Computed values

Formula & Symmetry & Case & Theory & Remark & Result \\
\hline
orthorhombic Zr₂TiCo₆Sn₃ & Immm & - & r²SCAN & - & density of states within about 0.4 eV of the Fermi energy 0.270 states/eV per atom; near-EF spin polarization 51.19 %; maximum atom-resolved spin moment 1.253 Bohr magnetons \\
orthorhombic BaPdSi₃ & Fmm2 & - & r²SCAN & - & density of states within about 0.4 eV of the Fermi energy 0.333 states/eV per atom \\
In7N3As3Sb & Imm2 & - & r2SCAN+D3(BJ) & - & density of states within about 0.4 eV of the Fermi energy 0.124 states/eV per atom \\
hexagonal Ni₃In & P6₃/mmc & - & r2SCAN-L & - & density of states within about 0.4 eV of the Fermi energy 1.014 states/eV per atom; near-EF spin polarization -30.97 %; maximum atom-resolved spin moment 0.241 Bohr magnetons \\
trigonal WMoPtAl₉ & P312 & - & GGA-PBEsol & - & density of states within about 0.4 eV of the Fermi energy 0.380 states/eV per atom; shear modulus (VRH average) 63.20 GPa; E_VRH 165.3 GPa; elastic stiffness constant C11 201.2 GPa; elastic stiffness constant C12 133.0 GPa; elastic stiffness constant C13 84.43 GPa \\
trigonal Ta₂ZrSi₃C₆ & P3m1 & - & HSE & - & density of states within about 0.4 eV of the Fermi energy 0.261 states/eV per atom \\
tetragonal FeRu₃Cu₂Al₆ & I4mm & - & r²SCAN & - & density of states within about 0.4 eV of the Fermi energy 0.476 states/eV per atom; max. Γ phonon freq. (computed cell) 395.9 1/cm; enthalpy of mixing ΔH_mix from the P4/mmm end members Fe₂CuAl₃ and Ru₂CuAl₃ 10.72 meV/atom \\
orthorhombic V₂Al₃Zn₃ & C222 & - & HSE03 & - & density of states within about 0.4 eV of the Fermi energy 0.307 states/eV per atom; near-EF spin polarization -79.58 %; maximum atom-resolved spin moment 1.806 Bohr magnetons \\
orthorhombic CuAuMg₆Zn₄ & Imm2 & - & LDA & - & density of states within about 0.4 eV of the Fermi energy 0.235 states/eV per atom \\
hexagonal CrN & P6₃mc & - & r²SCAN & - & density of states within about 0.4 eV of the Fermi energy 0.572 states/eV per atom \\
monoclinic Ta₄Pt & C2/m & - & r2SCAN+SOC & - & density of states within about 0.4 eV of the Fermi energy 0.801 states/eV per atom \\
rhombohedral Hg₇S₅SeTe & R3m & - & mBEEF & doubtful & density of states within about 0.4 eV of the Fermi energy 0.343 states/eV per atom \\
orthorhombic MgMnPt₂ & Pmmm & at 1.5 GPa & HSE & - & density of states within about 0.4 eV of the Fermi energy 0.211 states/eV per atom; maximum atom-resolved spin moment 4.418 Bohr magnetons \\
hexagonal ReMo₃Se₈ & P6̄m2 & - & LDA & - & density of states within about 0.4 eV of the Fermi energy 0.317 states/eV per atom \\
LuSc2S4 & C2/m & - & BEEF-vdW & - & density of states within about 0.4 eV of the Fermi energy 0.340 states/eV per atom \\
Nb8AsP7 & Cmm2 & at 12 GPa & LDA & - & density of states within about 0.4 eV of the Fermi energy 0.251 states/eV per atom \\
Nb2Se3Te & P-6m2 & - & rVV10 & - & density of states within about 0.4 eV of the Fermi energy 0.825 states/eV per atom; shear modulus (VRH average) 13.31 GPa; E_VRH 36.04 GPa; elastic stiffness constant C11 91.38 GPa; elastic stiffness constant C12 41.37 GPa; elastic stiffness constant C13 21.06 GPa \\
monoclinic Au₄Te₂SeS & Cm & - & vdW-DF3-opt1 & - & density of states within about 0.4 eV of the Fermi energy 0.307 states/eV per atom \\
monoclinic Nb₂VWAl₂ & C2/m & - & SCAN & - & density of states within about 0.4 eV of the Fermi energy 0.729 states/eV per atom \\
IrRhPt10 & C2/m & +4.5% biaxial strain in the (001) plane & v2-sregTM & - & density of states within about 0.4 eV of the Fermi energy 1.519 states/eV per atom \\
cubic Gd₄Pd₃PtBi₄ & P4̄3m & - & GGA-PBEsol & - & density of states within about 0.4 eV of the Fermi energy 0.645 states/eV per atom; near-EF spin polarization -87.88 %; maximum atom-resolved spin moment 6.981 Bohr magnetons \\
monoclinic Ta₁₀MoW & C2/m & +0.75% biaxial strain in the (001) plane & HSE & - & density of states within about 0.4 eV of the Fermi energy 0.905 states/eV per atom; E_strain 1.638 meV/atom; direction-averaged in-plane stress σip (positive for tension) 1.839 GPa \\
trigonal Pd₉In₂Sn & P3̄m1 & - & r²SCAN & - & density of states within about 0.4 eV of the Fermi energy 0.646 states/eV per atom; max. Γ phonon freq. (computed cell) 196.4 1/cm; enthalpy of mixing ΔH_mix from the Pm3̄m end members Pd₃Sn and Pd₃In 0.615 meV/atom \\
orthorhombic PdCd & Pmma & on the lattice of PdAg & HSE & - & density of states within about 0.4 eV of the Fermi energy 0.229 states/eV per atom \\
orthorhombic Nb₂Rh₄ZnHg & Cmmm & - & r²SCAN & - & density of states within about 0.4 eV of the Fermi energy 0.396 states/eV per atom; max. Γ phonon freq. (computed cell) 228.5 1/cm; enthalpy of mixing ΔH_mix from the I4/mmm end members NbRh₂Zn and NbRh₂Hg 13.15 meV/atom \\
Ga6Sb3Se2S & C2/m & - & HISS & - & density of states within about 0.4 eV of the Fermi energy 0.286 states/eV per atom \\
SrPdAgGe2 & F222 & - & r2SCAN+rVV10 & - & density of states within about 0.4 eV of the Fermi energy 0.425 states/eV per atom \\
orthorhombic Ta₂Al₃Sn & Fmmm & - & HSE & - & density of states within about 0.4 eV of the Fermi energy 0.256 states/eV per atom; max. Γ phonon freq. (computed cell) 368.3 1/cm \\
orthorhombic HfMoGe & Pnma & -0.5% biaxial strain in the (010) plane & r²SCAN & - & density of states within about 0.4 eV of the Fermi energy 0.411 states/eV per atom; E_strain 0.659 meV/atom; direction-averaged in-plane stress σip (positive for tension) -1.308 GPa \\
monoclinic Ti₂TaNbCu₈ & C2/m & -2% biaxial strain in the (010) plane & GGA-PBEsol & - & density of states within about 0.4 eV of the Fermi energy 0.450 states/eV per atom; E_strain 12.80 meV/atom; direction-averaged in-plane stress σip (positive for tension) -8.127 GPa \\
rhombohedral B₁₂SiC & R3m & - & vdW-DF-C09 & - & density of states within about 0.4 eV of the Fermi energy 0.208 states/eV per atom \\
trigonal GeSi₅C₅Sn & P3m1 & +1.6% biaxial strain in the (0001) plane, other dimensions held & TM & doubtful: the cell may not be fully relaxed & density of states within about 0.4 eV of the Fermi energy 0.124 states/eV per atom; E_strain 9.621 meV/atom; direction-averaged in-plane stress σip (positive for tension) 6.439 GPa \\